Simulation summary

monoclinic FePSe (#14), substitutional Te on the P site, 1 in 12; WC (remark: doubtful: it includes the strain energy of another functional's geometry); substitution energy: 1.43 eV
cubic NbV2 (#227), substitutional Mo on the Nb site, 1 in 8; DFT-r2SCAN; substitution energy: -0.03 eV
monoclinic PdGeS3 (#12), substitutional Bi on the Ge site, 1 in 6; DFT (LDA) (remark: doubtful: it includes the strain energy of another functional's geometry); substitution energy: 1.57 eV
Al8As3Sb5 (Pm), P substituting for Sb (site 2 of 4), 1 in 20; N12 (remark: doubtful: it includes the strain energy of another functional's geometry); substitution energy: -0.69 eV